DFT results

r2SCAN+rVV10 run on La4Zn3Sb8 in I-42m finished: formation energy per atom = -0.89 eV atom⁻¹
r2SCAN meta-GGA run on Y3Cu4Ga2 in C2/m finished: formation energy per atom = -0.44 eV atom⁻¹
r2SCAN+rVV10 run on Na2Tl2Cl7 in C2/m, No. 12 finished: formation energy per atom = -1.28 eV atom⁻¹
r2SCAN meta-GGA run on Ni5Cu7 in C2/m finished: formation energy per atom = 0.05 eV atom⁻¹
r2SCAN meta-GGA run on Ca2PbF8 in C2/m, No. 12 finished: formation energy per atom = -3.26 eV atom⁻¹
r2SCAN+rVV10 run on In3Sn2GeTe6 in C2/m, No. 12 finished: formation energy per atom = -0.27 eV atom⁻¹
r2SCAN+rVV10 run on KCuTcCl6 in P-31c, No. 163 finished: formation energy per atom = -1.24 eV atom⁻¹
r2SCAN+U run on Na6Ni3MnSb2O12 in P2, No. 3 finished: formation energy per atom = -1.78 eV atom⁻¹
r2SCAN meta-GGA run on ScNiCuSi2 in I-4m2 finished: formation energy per atom = -0.66 eV atom⁻¹
r2SCAN meta-GGA run on MgWRh6 in P4/mmm, No. 123 finished: formation energy per atom = -0.30 eV atom⁻¹
r2SCAN+rVV10 run on RbLi2PuI6 in R3, No. 146 finished: formation energy per atom = -1.42 eV atom⁻¹
r2SCAN meta-GGA run on MnRhCu14 in Amm2, No. 38 finished: formation energy per atom = -0.01 eV atom⁻¹
r2SCAN meta-GGA run on Pa4OsRh3 in Pmm2, No. 25 finished: formation energy per atom = -0.71 eV atom⁻¹
r2SCAN+rVV10 run on C4H12FeN10S4 in P-1, No. 2 finished: formation energy per atom = -0.06 eV atom⁻¹
r2SCAN meta-GGA run on Ba3Al3Si2 in Cmcm finished: formation energy per atom = -0.39 eV atom⁻¹
r2SCAN meta-GGA run on LaY5Ag4 in P4/mmm, No. 123 finished: formation energy per atom = -0.24 eV atom⁻¹